Computed values

Within DFT-PBEsol, a (001) film of ScTi3 (about 9 Å thick ({0001} on the underlying hexagonal axes)) is found to have a vacuum work function of 4.08 eV. Within HSE12, the (100) surface of LaPdAuGe2 (P4/nmm) (4.4 Å film) is found to have a vacuum work function of 4.17 eV. Within PBEsol+SOC, the (001) facet of B1 cerium monoantimonide (12.5 Å film) is found to have a vacuum work function of 3.65 eV. S_Te (site 2 of 3) in a sheet of Ta2Te3 (1 in 18) was studied in DFT-HSE06 (remark: doubtful), where its vacuum work function equals 4.99 eV. Within DFT-PBEsol, the (110) surface of CrNi5 (P4/mmm) (5.2 Å film) (remark: doubtful) is found to have a vacuum work function of 4.92 eV. Within vdW-DF2, the (0001) facet of MoV4 (R-3m) (4.3 Å film) is found to have a vacuum work function of 3.34 eV. Within HSEsol, a (100) slab of Pd2YSi2 (about 8 Å thick, with Ni for the outermost Pd) is found to have a vacuum work function of 4.19 eV. The (101) facet of Sn2CuLi2 (I4_1/amd) (8.6 Å film) was studied in rev-vdW-DF2, where its vacuum work function equals 3.83 eV. The (110) facet of PdPtCa2 (Fm-3m) (7.3 Å film) was studied in DFT-PBEsol, where its vacuum work function equals 3.39 eV. Within HISS, the (100) surface of Ir4CuGa3 (I4/mmm) (10.6 Å film) is found to have a vacuum work function of 5.07 eV. Within DFT-HSE06, a (0001) film of Co2Si3 (about 9 Å thick) is found to have a vacuum work function of 4.63 eV. Within DFT-PBEsol, the (11-20) surface of BaAuGa2 (R-3m) (8.8 Å film) is found to have a vacuum work function of 3.13 eV.